Within PBE+U, SrCaScVO6 (space group I-4) (remark: doubtful: it includes the strain energy of another functional's geometry) is found to have a ΔH_mix relative to Sr2ScVO6 (I4/m) and Ca2ScVO6 (I4/m) of 4.626 meV atom⁻¹.